Simulation summary

compound & symmetry & functional & result \\
\hline
Ca2CdSnN & P4/mmm & r²SCAN+D3(BJ) & calculated band-gap energy 0.00 eV \\
ordered CuGe$_2$Sb$_{2.5}$As$_{0.5}$ & No. 8 & r2SCAN & DOS near E$_F$ (about ±0.4 eV) 0.138 states/eV per atom \\